First-principles data

Within r2SCAN meta-GGA, Pd3AuCu4Sn4 (space group I4mm) is found to have an energy of mixing ΔE_mix (reference states: PdCuSn and AuCuSn, both in space group P4/nmm) of 5.060 meV per atom.